Simulation summary

r2SCAN meta-GGA predicts that ScW$_{2}$Fe$_{9}$ (space group R-3m, No. 166) has a formation energy from the elements of 0.09 eV per atom.